Computed values

compound, case, functional, remark, NQCC C_Q for ¹⁷O [MHz], η (EFG)
amorphous InGaZnO4 of low density (5.53 g/cm³), "O atom (bonded to 1 Ga and 2 Zn; 3.45 Å from the defect) at an O vacancy (charge 0; the missing O was bonded to 2 In and 1 Ga; nearest metals Ga at 1.2 Å, In at 1.8 Å, In at 2.6 Å, Ga at 3.3 Å and Zn at 3.6 Å)", DFT-r2SCAN, such values missed their lab check; a learned potential made the glass, 5.11, 0.13